InGa2AlO6 [R-3], pressurized to 2.5 GPa; PET-OMat-S+D3(BJ) (machine-learned potential); cell volume per atom 11 Å³ per atom
Ga4CN2O [I-42m]; HSE06; calculated band gap 2.7 eV
SnGeS4 [I-4]; PBEsol; wavenumber of the lowest-lying optical phonon at the Brillouin zone centre (negative if imaginary) 76.00 cm-1; average ε∞ 6.053; mean long-wavelength refractive index 2.460
SrSn2Se3 [P-3m1], on the lattice of CaSn2Se3; PBEsol; calculated band gap 0.2 eV
VSn [P6/mmm]; TPSS; cell volume per atom 20 Å³ per atom
Ba4PBiO [I4mm]; PBEsol; elastic stiffness constant C13 22.08 GPa; elastic stiffness constant C33 66.29 GPa; elastic stiffness constant C44 14.78 GPa; ν (Hill average) 0.296; isotropic aggregate VP 3.274 km/s; transverse acoustic velocity vT in polycrystalline form 1.761 km/s
WCo8 [I4/mmm]; PET-OMat-S (machine-learned potential); Hill-averaged shear modulus GH 100.4 GPa; Young's modulus (Voigt–Reuss–Hill average) 254.2 GPa; elastic stiffness constant C11 349.9 GPa; elastic stiffness constant C12 48.56 GPa; elastic stiffness constant C13 144.2 GPa; elastic stiffness constant C33 260.1 GPa
Pb2Hg3Te5 [I-4m2]; r2SCAN; hole effective mass (harmonic mean over directions) 0.588 m_0
AgAu3In8 [Pm-3m]; r2SCAN; density 9.385 g/cc; mean NN distance 2.853 Å; unit cell dimension a 6.590 Å; average bond length from Au to its 8 closest atoms 2.853 Å; average bond length from Ag to its 8 closest atoms 2.854 Å
RbCa4P2As [P4/mmm]; LDA; formation energy -0.9 eV/atom
MgZn2In2Se6 [P1], -1% biaxial strain in the (100) plane; HSE06; distance from zinc to the furthest atom in its first coordination sphere 2.556 Å; εzz (z normal to the (100) plane) 0.813 %
TiAuZnGa [Pmmm]; SG4; cell volume per atom 15 Å³ per atom